Compound & Symmetry & Case & Functional & Calculated band gap [eV] \\
\hline
CsSc2CAs & P4mm & - & PBE & 0.77 \\
BAlSb2 & P3m1 & - & LDA & 0.00 \\
BaSrZr2O6 & P4/mmm & - & HSE06@PBE & 5.14 \\
BaSrPt2As2 & P-3m1 & 3 + 3 superlattice & PBE & 0.00 \\
In2GaAlO6 & R3 & - & revPBE & 2.07 \\
SnGePAs & Cm & - & PBEsol & 0.00 \\
Sb2Se2Te & - & sheet, two layers, parallel, Se over Te & HSE06 & 0.90 \\
iridium(IV) oxide & - & free-standing 2D crystal, two layers, parallel, O over O & LDA (VWN) & 0.00 \\